ordered AlP0.25As0.25Sb0.5 (Cm), (100) biaxial strain, ε = +2% by PBEsol → orientationally averaged effective hole mass (harmonic average) 0.195 mₑ, strain-induced change in total energy 8.023 meV per atom, mean in-plane stress (negative in compression) 2.499 GPa
ordered Sc0.125Ga0.5Al0.375N (Pm), -2% [100] uniaxial strain by r2SCAN → orientationally averaged effective hole mass (harmonic average) 0.735 mₑ, strain-induced change in total energy 3.999 meV per atom, stress along the uniaxial loading direction (positive for tension) -5.433 GPa
BaSnZr2O6 (Pmm2), (010) biaxial strain, ε = -3.6% by PBE (remark: doubtful) → orientationally averaged effective hole mass (harmonic average) 1.489 mₑ, strain-induced change in total energy 31.47 meV per atom
ordered ScIn0.5Ga0.5O3 (R-3), R-3 atomic arrangement with 100% mixed pairs by PBEsol (remark: doubtful) → orientationally averaged effective hole mass (harmonic average) 1.753 mₑ
ordered In0.5Al0.5GaO3 (Cm) by mBJ (remark: doubtful) → orientationally averaged effective hole mass (harmonic average) 1.676 mₑ
ordered GaTe0.25Se0.5S0.25 (R3m) by PBE+D3(BJ) → orientationally averaged effective hole mass (harmonic average) 0.338 mₑ
ordered Al0.25Ga0.75As0.25P0.75 (R3m) by PBEsol → orientationally averaged effective hole mass (harmonic average) 0.213 mₑ
TlYS2 (R-3m) by GLLB-SC → orientationally averaged effective hole mass (harmonic average) 0.384 mₑ
InGa5N6 (Cm), +1% [001] uniaxial strain by LDA → orientationally averaged effective hole mass (harmonic average) 0.447 mₑ, strain-induced change in total energy 1.165 meV per atom, stress along the uniaxial loading direction (positive for tension) 3.180 GPa
ZnZrBr6 (R-3) by PBE → orientationally averaged effective hole mass (harmonic average) 0.668 mₑ
Na2WO4 (Cmcm) by optB88-vdW → orientationally averaged effective hole mass (harmonic average) 4.029 mₑ
SbBN2 (P-3m1) by LDA (remark: doubtful) → orientationally averaged effective hole mass (harmonic average) 0.568 mₑ
Ga2SeS (P63mc), +1% uniaxial strain along [1-100] by mBJ → orientationally averaged effective hole mass (harmonic average) 0.479 mₑ
ordered SrTi0.5Zr0.5O3 (I4/m) by PBEsol (remark: doubtful) → orientationally averaged effective hole mass (harmonic average) 1.854 mₑ
BaPbZr2O6 (Amm2) by LDA → orientationally averaged effective hole mass (harmonic average) 1.605 mₑ
YLuAl2O6 (P-3m1) by PBE → orientationally averaged effective hole mass (harmonic average) 1.191 mₑ
ordered Sn0.125Si0.875C (Pm), sheared by +1.5% between the [010] and [100] axes by GFN1-xTB (tight binding) → orientationally averaged effective hole mass (harmonic average) 1.132 mₑ, strain-induced change in total energy 1.014 meV per atom, shear stress 1.881 GPa
Zn3InGaO6 (R3m), -1.5% uniaxial strain along [0001] by PBE+D3(BJ) → orientationally averaged effective hole mass (harmonic average) 0.921 mₑ
MgTiO3 (P4mm) by PBE+U (remark: doubtful) → orientationally averaged effective hole mass (harmonic average) 1.401 mₑ
YGa2BN4 (P3m1), fixed ScGa2BN4 cell by PBE → orientationally averaged effective hole mass (harmonic average) 0.650 mₑ
baddeleyite-type TiO2 (P21/c), at 16 GPa by PBEsol → orientationally averaged effective hole mass (harmonic average) 1.056 mₑ; vs measured: TiO2 (anatase, I41/amd) at ambient pressure: hole mass = 0.8 m_e
ordered Hf0.5Ti0.5O2 (Pc), uniaxially strained by +1.5% along [001], zero transverse strain by PBEsol → orientationally averaged effective hole mass (harmonic average) 1.133 mₑ, strain-induced change in total energy 2.657 meV per atom, stress along the uniaxial loading direction (positive for tension) 5.844 GPa
tetragonal BaTiO3 (P4mm), +1% uniaxial strain along [001] by TPSS (remark: doubtful) → orientationally averaged effective hole mass (harmonic average) 1.272 mₑ
ordered PbZr0.5Ti0.5O3 (P4mm), (001) biaxial strain, ε = +1% by LDA → orientationally averaged effective hole mass (harmonic average) 0.507 mₑ, strain-induced change in total energy 1.626 meV per atom, mean in-plane stress (negative in compression) 2.183 GPa
Na3H6TaO7 (R3), (0001) biaxial strain, ε = +2.4% by LDA (remark: doubtful) → orientationally averaged effective hole mass (harmonic average) 5.334 mₑ
In4Ga2Se5S, 2D form, strained -0.75% along both in-plane axes by PBEsol → orientationally averaged effective hole mass (harmonic average) 2.711 mₑ, strain-induced change in total energy 1.021 meV per atom, average in-plane stress σ2D (+ tensile, − compressive) -0.607 N/m
β-tetrabromosilane, +0.75% [001] uniaxial strain by r²SCAN+D3(BJ) → orientationally averaged effective hole mass (harmonic average) 2.410 mₑ
ordered MgSn0.5Ge0.5O3 (R3) by WC (remark: doubtful) → orientationally averaged effective hole mass (harmonic average) 1.898 mₑ
ordered Si0.5Ge0.5O2 (Pmn21) by MS2 → orientationally averaged effective hole mass (harmonic average) 1.328 mₑ
LiCaP (P-62m) by AM05 → orientationally averaged effective hole mass (harmonic average) 0.316 mₑ, Voigt–Reuss–Hill shear modulus 42.74 GPa, Hill-averaged Young's modulus 100.5 GPa, elastic stiffness constant C11 95.02 GPa, elastic stiffness constant C12 22.44 GPa
lanthanum oxyselenide (La2O2Se) (P-3m1), (10-10) biaxial strain, ε = +1% by PBEsol → orientationally averaged effective hole mass (harmonic average) 0.918 mₑ, strain-induced change in total energy 1.950 meV per atom, mean in-plane stress (negative in compression) 1.629 GPa
alpha-gallium orthophosphate, -1% [11-20] uniaxial strain by PBE (remark: doubtful) → orientationally averaged effective hole mass (harmonic average) 7.321 mₑ